Formula & Symmetry & Method & Lattice constant a [Å] & Lattice constant b [Å] & Lattice constant c [Å] & Density [g/cm³] & Mean distance to the nearest neighbour [Å] & Β of the conventional cell [°] \\
\hline
Hf$_2$ZrTiN$_4$ & C2/m, no. 12 & r²SCAN & 10.49 & 3.170 & 5.491 & 10.20 & 2.204 & 99.96 \\